{"compound": "Au2Zn", "space_group": "P-3m1", "system": "(01-12) surface", "method": "r²SCAN", "work function φ [eV]": 4.69}